DFT results

[r2SCAN with spin–orbit coupling] Sr2ZnPN (P21/m): spin splitting ΔEVB = 0.00 meV, k-linear spin-splitting coefficient of the valence band = 0.00 eV Å, spin-orbit-induced spin splitting in the conduction band = 0.00 meV, CB spin-splitting coefficient α = 0.00 eV Å
[r²SCAN] rhombohedral Ca2 Ga2 Mg2 Sr1 (R-3m): Re(ε) at 633 nm = -3.8, imaginary part of the dielectric function at 633 nm = 19
[r²SCAN] orthorhombic Ge3 Ir2 Mo1 (Pmc2_1): PDOS(EF) of molybdenum 4d orbitals per eV per atom of Mo = 1.61, PDOS(EF) of iridium 5d orbitals per eV per atom of Ir = 0.98, PDOS(EF) of germanium 4s orbitals per eV per atom of Ge = 0.027, PDOS(EF) of germanium 4p orbitals per eV per atom of Ge = 0.24
[r2SCAN+U shifted to the HSE06 gap] HgCoNpO6 (P-31c): calculated E_onset − Eg = 0.05 eV, direct absorption edge (α = 10 μm⁻¹) = 3.20 eV, absorption coefficient at 589 nm from direct transitions = 1.6 per μm, ideal solar cell efficiency for a 0.5 μm thick absorber with direct absorption only = 20.2 %
[r²SCAN] orthorhombic Sb1 Sn3 Ti12 (Pmmm): mean net atomic charge of Ti from Bader analysis = 0.60 e, mean net atomic charge of Sn from Bader analysis = -1.80 e, mean net atomic charge of Sb from Bader analysis = -1.81 e
[r2SCAN+rVV10] cubic K8 Sb4 Sn1 (Fd-3m): hydrostatic pressure coefficient of the energy gap = 31.2 meV/GPa, calculated dE_g/d ln V = -0.48 eV, calculated V(∂Eg^dir/∂V) = -0.38 eV, B = 15.5 GPa
[r2SCAN+U+rVV10] trigonal Mn2 O6 Rh1 (P-31m): K0 = 75 GPa
[r2SCAN+U+rVV10] Li2SnVBr6 (R3): conduction-band effective mass parallel to the ab plane = 2.2 mₑ, electron effective mass along [001] = 3.1 mₑ